Computed values

PtPd₂Cu [Cmcm], (110)-oriented surface, film 10.8 angstroms in thickness / r2SCAN+rVV10 (remark: doubtful: it includes the strain energy of another functional's geometry) / surface energy σ: 2.35 J/m2
Ta5Mn4Fe [P4/mmm], (110) surface, 6.4 Å film / PET-OMat-S (machine-learned potential) / surface energy σ: 2.67 J/m2
Ca₃CuIn₃Si₂ [P6̄2m], (101̄0)-oriented surface, film 18.7 angstroms in thickness / r2SCAN meta-GGA / surface energy σ: 0.92 J/m2
indium monobismuthide [P6̄m2], (112̄0)-oriented surface, film 8.6 angstroms in thickness / MACE-MPA-0 (machine-learned potential) / surface energy σ: 0.25 J/m2
TiMnIrZn [F4̄3m], (110)-oriented surface, film 8.5 angstroms in thickness / mBEEF (remark: doubtful: it includes the strain energy of another functional's geometry) / surface energy σ: 1.77 J/m2
ZrPd₇As₂ [I4/mmm], (100)-oriented surface, film 4.0 angstroms in thickness / r2SCAN meta-GGA / surface energy σ: 1.36 J/m2
beta-chromium heminitride, (101̄0)-oriented surface, film 8.2 angstroms in thickness / r2SCAN meta-GGA / surface energy σ: 2.57 J/m2
Mn4Co3Ni [I4/mmm], (100) surface, 4.0 Å film / HSE12 (remark: doubtful: it includes the strain energy of another functional's geometry) / surface energy σ: 1.32 J/m2